With PBEsol+SOC, we obtain for Ni8AgAu (space group P2/m) (remark: doubtful: it includes the strain energy of another functional's geometry) a formation energy referenced to the R-3m phases of Ni₄Ag and Ni₄Au of -6.245 meV atom⁻¹.